ωB97M-V//PBE0-D3(BJ) run on gas-phase reaction CoCl2(NH3) → CoCl2 + NH3 (remark: this method missed its lab check) finished: bond dissociation enthalpy at 298 K = 100.6 kJ/mol, Gibbs energy of reaction at 298 K and 1 bar = 68 kJ/mol, Gibbs energy of reaction at 500 K and 1 bar = 45 kJ/mol, Gibbs energy of reaction at 700 K and 1 bar = 22 kJ/mol